First-principles data

The (021) surface of CoO6Pt3 (Cmmm, #65) was studied in r2SCAN, where its E_surf equals 1.35 J/m2.
Al2S2Te (Cc, #9) was studied in r2SCAN, where its E_f equals -0.96 eV atom⁻¹.
Within r2SCAN, Ge2NiPt (P21/m, #11) is found to have a volume of 14.9 Å3/atom.
MnPd3Zn12 (P4/mmm) was studied in r2SCAN, where its calculated density equals 8.67 g cm⁻³, its formation energy with respect to competing phases equals 20 meV/atom, its cohesive energy equals 2.36 eV atom⁻¹ and its D(EF) equals 0.31 per eV per atom.